Compound  Case  Functional  Remark  log10 uptake-rate ratio, Ru(0001) over HfO2, at 150 °C (lower bound)  log10 uptake-rate ratio, Ru(0001) over HfO2, at 250 °C (lower bound)  log10 uptake-rate ratio, Ru(0001) over HfO2, at 350 °C (lower bound)  log10(uptake rate on Ru(0001) / uptake rate on HfO2) at 150 °C, upper limit  log10(uptake rate on Ru(0001) / uptake rate on HfO2) at 250 °C, upper limit  log10(uptake rate on Ru(0001) / uptake rate on HfO2) at 350 °C, upper limit
clean Ru(0001) surface versus an a-HfO2 surface with 6.7 OH groups per nm²  initial uptake of HfCl4 after the inhibitor 3-hexyne (100 Pa; a layer with a one-molecule gap in each cell wherever it stays), precursor pressure of 10 Pa  transition-state theory on optB88-vdW//r2SCAN+rVV10 (no better than guessing on published processes)  r2SCAN+rVV10 missed its lab check on sticking probabilities; first steps on ideal surfaces, not a film's selectivity; one patch of a glass that a learned potential made; the limits are for a further step that takes 1 s or no time; this approach missed its lab check on selectivity; uptake on HfO2 may be too high; uptake on Ru(0001) is rough  -6.6  -8.6  -9.9  -3.1  -3.2  -3.2